Calculated properties

DFT-HSE06 run on (001) scheelite-type RbReO₄ surface, 2 O termination above RbRe, from the bulk band edges finished: CBM depth below vacuum = 2.86 eV